DFT results

DFT-HSE06 predicts that TlSe-type InGaTe2 in I4/mcm has a calculated width of the largest electronic gap close to EF of 0.234 eV and a calculated highest occupied to lowest unoccupied eigenvalue gap of 0.234 eV. r²SCAN0 predicts that arsenic-site bismuth in ordered InP0.25As0.25Sb0.5 in P3m1, trigonal (1/4 substitution) has a calculated width of the largest electronic gap close to EF of 0.687 eV and a calculated highest occupied to lowest unoccupied eigenvalue gap of 0.687 eV.